| compound | case | functional | remark | log10 of the rate constant in cm³ molecule⁻¹ s⁻¹ (100 °C, high-pressure limit) | log10 of the rate constant in cm³ molecule⁻¹ s⁻¹ (200 °C, high-pressure limit) | log10 of the rate constant in cm³ molecule⁻¹ s⁻¹ (300 °C, high-pressure limit) | log10 of the rate constant in cm³ molecule⁻¹ s⁻¹ (400 °C, high-pressure limit) |
|---|---|---|---|---|---|---|---|
| gas-phase reaction MoOF4 + Si(OCH3)(OSiH3)3 → MoO(OSi(OSiH3)3)F3 + CH3F | second reactant: a molecular model of a methoxy group; surface modeled: silica | transition-state theory with Eckart tunneling on r²SCAN-D4//ωB97X-D3(BJ) | not checked against measurements | -41.0 | -35.7 | -32.2 | -29.7 |
| bimolecular gas-phase addition step H2 + MoOCl3 → MoH(OH)Cl3 | - | transition-state theory with Eckart tunneling on PW6B95-D3(BJ)//ωB97X-D3(BJ) | not checked against measurements; may be far slower at low pressure | -34.8 | -30.2 | -27.2 | -25.0 |
| gas-phase abstraction Rh(C2H4)2(acac) + OH → Rh(CH3C(O)CHC(CH2)O)(C2H4)2 + H2O | acac: acetylacetonate | transition-state theory with Eckart tunneling on r²SCAN-D4//ωB97X-D3(BJ) | not checked against measurements | -9.5 | -10.0 | -10.3 | -10.6 |
| the gas-phase ligand exchange Rh(Me-amd)(CO)2 + BH3 → RhH(CO)2 + BH2N(C(CH3)(NCH3))(CH3) | Me-amd: N,N'-dimethylacetamidinate | transition-state theory with Eckart tunneling on r²SCAN-D4//ωB97X-D3(BJ) | not checked against measurements; in ωB97M-V at 300 °C it's limited by collisions, so only an upper bound; overstated, as the saddle lies below the reactants; the pair may be trapped as a complex | -9.2 | -9.2 | -9.1 | -9.1 |